First-principles data

* third transition state in the aqueous cleavage of the Si-O bond of Si(OH)F2-OSi(OH)3 (a cluster model of SiO2) by water (helped by H3PO4), 3 further explicit waters, etchant at 1 mol/L, associative path; at this point: H transfer: ωB97M-V/SMD//B3LYP-D4 Wiberg bond index (WBI) for the Si-O bond to the departing group 0.43, IAO charge on the central Si atom 1.98 e, q$_{IAO}$(leaving O) -0.92 e
* tetragonal (P42/nmc) ZrO2 with Y on 6.25% of the cation sites and Ta on 6.25% of the cation sites, clamped to the polar phase's (001) plane at -2% biaxial strain, in its own lowest orientation, one quasi-random Zr28Y2Ta2O64 cell: DFT (r2SCAN) (remark: not checked against measurements) mean optical dielectric constant 5.03
* trisilylamine adsorbed on bare C54-TiSi2(001), 0.64 intact molecules per nm²: r2SCAN+rVV10 (remark: the thin slab distorts; the surface is metastable, as it has a lower form; at best metastable, as a reacted form is lower in r2SCAN+rVV10; a bond of the surface opens) Bader charge on the adsorbate (net, positive for electron loss) -0.75 e, ΔΦ$_{ads}$ 0.07 eV
* bare (0001) β-Si$_{3}$N$_{4}$, Cl atom (bonded to Si) of intact adsorbed SiCl4, at a coverage of 0.67/nm²: r2SCAN on r2SCAN+rVV10 geometries (remark: the surface is metastable, as it has a lower form; at best metastable, as a reacted form is lower; less sure, as electrons probably drifted into a level that the hole pulls down) Cl Bader charge (core-hole state, incl. hole charge) 0.02 e, adsorbate Bader electron gain in the core-hole state (overstates charge transfer) 0.31
* *CF$_{3}$CHO → *CF$_{3}$CO + *H over Rh(211): optB88-vdW//rev-vdW-DF2 (remark: not checked against measurements) energy of reaction with all species adsorbed separately -0.25 eV
* the gas-phase ion-pair formation e⁻ + NiF3 → NiF2⁺ + F⁻ + e⁻: ωB97M-V//ωB97X-D3(BJ) (remark: not checked against measurements) 0 K thermochemical threshold energy 10.74 eV
* amorphous 1:1:4 indium-gallium-zinc oxide, O atom (bonded to 1 In and 2 Ga; 1.89 Å from the defect) at interstitial H (charge +1; as a hydroxyl; nearest metals Ga at 2.4 Å, Zn at 2.6 Å, In at 2.6 Å, Ga at 3.1 Å and Ga at 3.5 Å): LAK on r2SCAN geometries (remark: such values missed their lab check; a learned potential made the glass) ¹⁷O quadrupolar coupling constant C_Q 3.44 MHz
* gas-phase dissociation RhCp(CO)⁻ → RhCp⁻ + CO: ωB97M-V//ωB97X-D3(BJ) (remark: not checked against measurements) 0 K dissociation energy 2.63 eV
* bare Ir(111) following nitrogen adsorption, 1.3 × 10¹⁴ cm⁻² N added, reaction NH3(g) → N(surface) + 3/2 H2(g), in-plane supercell area: 0.76 nm2: r2SCAN+rVV10 (remark: this method missed its lab check) mean energy of reaction for building up this coverage from zero 0.61 eV
* the gas-phase dissociative ionization e⁻ + SiF(OH)3 → SiF(OH)2⁺ + OH + 2 e⁻: B2GP-PLYP-D3(BJ)//ωB97X-D3(BJ) (remark: not checked against measurements) 0 K thermochemical threshold energy 13.24 eV
* Ru (ruthenium metal) (space group Fm$\bar{3}$m), Rh replacing Ru at the coherent twin interface with (111) twin plane: DFT (r2SCAN) (remark: not checked against measurements) segregation energy at the site closest to the fault plane (negative = bound) 0.155 eV, segregation energy at the lowest-energy site near the fault (negative = bound) -0.026 eV
* Ti in place of Ni at the Σ = 9 (221) symmetric tilt grain boundary (tilt axis [1$\bar{1}$0]) in CsCl-type NiAl, Γ = 1/0.74 atoms/nm²: RPBE (remark: not checked against measurements) segregation energy at the most stable site, relative to a substitutional site in bulk NiAl (negative = favorable segregation) -1.09 eV
* gas-phase dissociative ionization e⁻ + AsH2(NEt2) → AsH(NEt2) + H⁺ + 2 e⁻: CCSD(T)//ωB97X-D3(BJ) (remark: not checked against measurements) 0 K thermochemical threshold energy 16.42 eV
* missing oxygen atom in a low-density amorphous InGaZnO$_{4}$ network of 4.75 g/cm³, 168-atom model no. 3, E$_{F}$ = E$_{CBM}$, chemical potential from ½O$_{2}$: hybrid DFT (HSE06) (remark: a learned potential made the glass; not checked against measurements) E$_{f}$ + E$_{m}$ (lowest formation energy, long-range migration barrier), q = +2 4.31 eV
* Fd-3m Si_(1−x)As_x with x = 0.781% (3.9×10²⁰ substitutional As atoms per cm³), regularly spaced neutral dopants, constrained to the pristine r2SCAN cell, no SO coupling: HSE06 on r2SCAN geometries (remark: not checked against measurements) free electrons per dopant 1, calculated undoped host band gap 1.143 eV
* amorphous 1:1:2 indium-gallium-zinc oxide, Zn atom (bonded to 4 O at 1.91 to 2.08 Å), melt-quench model no. 3, without defects: LAK on r2SCAN geometries (remark: such values missed their lab check; a learned potential made the glass; the sign means little, as η is near 1) ⁶⁷Zn quadrupolar coupling constant C_Q 18.4 MHz